{"formula": "Cd₄S₅Zn", "sg": "No. 36", "case": "temperature: 600, bands: hse06, doping: 21", "xc": "Boltzmann transport at a constant relaxation time (r2SCAN's bands fitted to HSE06's, with spin-orbit coupling)", "maximum n-type power factor at 600 K (τ = 10 fs) [μW/(cm K²)]": 4.7, "(S²σ)_max for electron doping along the highest-PF axis (CRTA, τ = 10 fs, T = 600 K) [μW/(cm K²)]": 4.9, "peak σS² along the most favorable axis relative to σS² along the least favorable axis at equal n-type doping (600 K)": 1.1, "CRTA Seebeck coefficient α at a p-type doping level of 10²¹ cm⁻³ and 600 K [μV/K]": 115.8, "hole transport effective mass at 600 K and a carrier density of 10²¹ cm⁻³ [m_0]": 1.36, "p-type Fermi surface complexity factor N_v*K* (10²¹ cm⁻³, 600 K)": 2.0}
{"formula": "Hf₅ScSi₄", "sg": "No. 83", "xc": "r2SCAN", "magnetization M [μB per atom]": 0.08}
{"formula": "CaInRh", "sg": "No. 62", "xc": "r2SCAN", "ΔE_f [eV/atom]": -0.61}
{"formula": "matlockite-type BaBrF", "sg": "No. 129", "xc": "r2SCAN", "LTC in the direction of easiest heat flow at 300 K from the phonon Boltzmann equation at the r2SCAN level [W/mK]": 2.65}
{"formula": "Zn2SnO4", "sg": "Pnma", "xc": "HSE06", "magnetization M [μB per atom]": 0.00}
{"formula": "Ga₃Nb₅", "sg": "No. 140", "case": "(301) face", "xc": "r2SCAN", "specific surface energy [J/m²]": 2.36}
{"formula": "chalcopyrite CdGeP₂", "xc": "AMSET without the carriers' screening of phonons (r2SCAN's bands fitted to HSE06's, with spin-orbit coupling)", "POP share of the total hole scattering rate at 900 K (pure crystal) [%]": 91, "AMSET p-type PF_best/PF_worst at 900 K and the optimal doping for the best axis": 1.0, "peak thermoelectric power factor (PF) for holes along the most favorable axis calculated with AMSET at 900 K [μW/(cm K²)]": 40.6, "σ (p = 10¹⁹ cm⁻³, 900 K, AMSET) [S/cm]": 51, "μ_p from AMSET at 900 K and 10¹⁹ holes/cm³ [cm²/Vs]": 32}
{"formula": "GeLi₂SrTe₄", "sg": "No. 121", "xc": "r2SCAN, of the electrons alone, at long wavelengths", "refractive index anisotropy (Δn)": 0.066, "index of refraction": 2.598}
{"formula": "Li₂SiSrTe₄", "sg": "No. 121", "xc": "r2SCAN", "cell volume per atom [Å3/atom]": 30.3}
{"formula": "CaO₂V", "sg": "No. 166", "case": "temperature: 300", "xc": "Boltzmann equation in the hybrid HSE06", "remark": "without scattering by spins", "direction-averaged lattice thermal conductivity κ_lat at 300 K from the HSE06 phonon BTE [W/mK]": 27.79, "HSE06 Boltzmann-transport lattice thermal conductivity κ_l along the poorest-conducting direction at 300 K [W/mK]": 23.81, "max/min LTC anisotropy at 300 K (DFT-HSE06 + BTE)": 1.25}
{"formula": "GeLiSbTe₃", "sg": "No. 156", "case": "(101̄3) face", "xc": "r2SCAN+rVV10", "specific surface energy [J/m²]": 0.38}
{"formula": "monoclinic BaBiO3", "sg": "C2/m", "case": "(201) surface", "xc": "r2SCAN+rVV10", "specific surface energy [J/m²]": 0.79}
{"formula": "eta-CMn₃Mo₃", "xc": "r2SCAN", "ΔE_f [eV/atom]": -0.04}
{"formula": "In₃Rh₂Ti₃", "sg": "No. 189", "case": "temperature: 300", "xc": "self-consistent phonons (a learned potential corrected by r2SCAN, on DFT's structure as the potential relaxed it when warm)", "minimum static SCPH frequency in the supercell at 300 K with a machine-learned potential corrected to r2SCAN [cm^-1]": 47, "static ω of the softest cell-doubling phonon (T = 300 K, SCPH, r²SCAN-corrected ML potential) [cm^-1]": 57, "static frequency of the lowest Γ-point optical phonon at 300 K from SCPH with an r2SCAN-corrected potential [cm^-1]": 76, "σ^A (300 K, SCPH, r²SCAN-corrected MLIP, incl. zero-point motion)": 0.18, "volume at 300 K from SCPH with an r2SCAN-corrected machine-learned potential [Å3/atom]": 17.79, "F_vib(300 K, SCPH, r2SCAN-corrected MLIP) [meV atom⁻¹]": -26.4}
{"formula": "Ag₃AsSe₄", "sg": "No. 31", "xc": "HSE06", "calculated minimum direct band gap [eV]": 0.97}
{"formula": "gamma2-Mn5Al8", "sg": "R3m", "case": "(11-20) surface", "xc": "r2SCAN", "specific surface energy [J/m²]": 1.36}